- amorphous SiO2 layer between (110)-oriented tungsten electrodes with an additional 1.8 oxygen atoms per square nanometre, W atom (bonded to 2 O at 2.14 Å and 9 W at 2.64 to 3.20 Å; in the electrode's outer plane) in a stack: LAK ΔSCF on r²SCAN geometries (remark: atoms' shifts narrowly missed their lab check; one small model of the interface; the stack has a lower, rebuilt form) core-level W 4f7/2 binding energy (from the Fermi level, calibrated to one measured line) 31.25 eV, core-level W 4f binding-energy shift (relative to the mean line inside the electrode) 0.07 eV
- amorphous 3:1:2 indium-gallium-zinc oxide, H atom (neighbours Zn at 1.66 Å (which has 3 O), In at 2.02 Å (4 O); nearest O at 2.58 and 2.76 Å) at an O vacancy holding one H (charge +1; as H on metal; the missing O was bonded to 3 In and 1 Zn; nearest metals Zn at 1.8 Å, In at 2.1 Å, In at 2.5 Å, In at 2.6 Å and Zn at 3.6 Å): LAK on r²SCAN geometries (remark: such values missed their lab check, which had only other elements; a learned potential made the glass) quadrupole coupling C_Q of ²H 0.059 MHz, field-gradient asymmetry η 0.17
- reaction Ru(C6H6)(tmm)(g) + 8 H2O(g) → Ru(s) + C6H6(g) + 4 CO2(g) + 11 H2(g), tmm: trimethylenemethane: ωB97M(2) with measured sublimation enthalpies (remark: the same calculation in ωB97M-V missed its lab check) reaction enthalpy at 298 K 1.95 eV
- α-cristobalite SiO2(101) surface with a single-silanol density of 4.9 nm⁻², reaction O-TaCl4* + ZnEt2 → O-TaEtCl3* + ZnEtCl (ligand swap with a co-reactant; following O-H* + TaCl5 → O-TaCl4* + HCl; the grafted Ta is bonded to one O and one OH of the surface), periodic surface cell, 1.63 nm²: r²SCAN+rVV10 (remark: not checked against measurements) adsorption energy before reaction (negative if bound) -0.71 eV, reaction energy (from the separated reactants to the separated products) -0.14 eV, reaction energy (from the separated reactants to the separated products, at the best site found) -0.33 eV, reaction energy (from the separated reactants to the adsorbed products, before desorption) -1.04 eV, desorption energy of the gaseous product 0.90 eV
- amorphous HfO2 with 6.7 OH per nm², trichloro(propyl)silane adsorbed, 1.19 nm² cell: r²SCAN+rVV10 (remark: includes a rearrangement of the surface; one patch of a glass that a learned potential made) change in the cell's dipole moment on adsorption (positive if its positive end points outward) -0.44 e Å, zero-point correction to the adsorption energy 0.04 eV
- 4H-SiC in P63mc, Ti on Si's site, in its lowest form at each charge: r2SCAN meta-GGA (remark: one charge would lose its carrier to a band; not checked against measurements) transition level above valence band (0/-1) 2.73 eV, pressure coefficient of the transition level's height above the valence band (0/-1) 12 meV/GPa, pressure coefficient of the transition level's depth below the conduction band (0/-1) -10 meV/GPa [experimental value: SiC (4H, P63mc): defect level below the conduction band = 0.17 eV (for Ti, acceptor, deeper of two Ti levels)]
- monoclinic ZrO2 in P21/c, vacancy of Zr, charge -1, spin 1/2, about C1 symmetry: HSE06 hybrid DFT (remark: the state is in doubt) net spin on all the O atoms 1.00 electrons, net spin on all the Zr atoms 0.00 electrons
- the reaction Ta(CH3)(NH3)Cl2* → Ta(NH3)Cl2* + CH3* on N-terminated ε-TaN(10-11): harmonic transition-state theory on r²SCAN+rVV10//rev-vdW-DF2 (remark: the same calculation in rev-vdW-DF2 missed its lab check on barriers) log10 of the forward rate constant in s⁻¹ (200 °C) 9.3, log10 of the forward rate constant in s⁻¹ (300 °C) 10.1, log10 of the forward rate constant in s⁻¹ (400 °C) 10.7, log10 of the backward rate constant in s⁻¹ (300 °C, per site at unit coverages) 4.8